DFT results

Calculations on the reaction O-H* + InMe3 → O-InMe2* + CH4 (InMe3 = trimethylindium) at a full inhibitor layer of (dimethylamino)trimethylsilane (bound by SiMe3(NMe2) + H* → SiC3H9* + C2H7N; 2.5 per nm²) on amorphous HfO2 with 6.7 OH per nm² (1.19 nm² cell, gas at 10 Pa) with transition-state theory on HSE06-D3(BJ)//r2SCAN+rVV10 (remark: not checked against measurements; one patch of a glass that a learned potential made; with estimated vibrations) yield an Arrhenius activation energy of the reaction from the adsorbed state at 250 °C of 0.60 eV, a log10 of the rate constant from the adsorbed state in s⁻¹ at 250 °C of 7.3, a log10 kr (reverse reaction, kr in s⁻¹) at 250 °C of 2.1 and a log10 of the reactive uptake coefficient at 250 °C of -5.9.